r2SCAN+rVV10 run on CuInP2S6-type monolayer of CuScP2Se6, P up, relaxed from a polar starting geometry (remark: this method missed its lab check; another form is lower than the polar one) finished: signed offset of the mobile cation above the layer's midplane = 1.141 angstrom